DFT results

## S5 Se3 Ta2 W2 (Cm)
RPBE results
remark: doubtful: it includes the strain energy of another functional's geometry
formation energy: -0.7 eV/atom

## Na3Cr6O13 (C2/m)
PBE+U results
formation energy: -2.0 eV/atom

## Cu3 Pd3 Sn2 (R3m)
PET-OMat-S (machine-learned potential) results
formation energy: -0.3 eV/atom

## Ag2ZrWO6 (R-3)
r²SCAN results
remark: doubtful: it includes the strain energy of another functional's geometry
formation energy: -2.1 eV/atom

## ordered Sc0.6Al0.4N (I4/mmm)
optB86b-vdW results
formation energy: -1.8 eV/atom

## Ga2 Pd1 Si2 (P-3m1)
PET-OMAD-S (machine-learned potential) results
formation energy: 0.0 eV/atom

## MoNb2N3 (P-3m1)
GGA-PBEsol results
remark: doubtful: it includes the strain energy of another functional's geometry
formation energy: -1.1 eV/atom

## CdI2-type hafnium diselenide
optB88-vdW results
formation energy: -1.4 eV/atom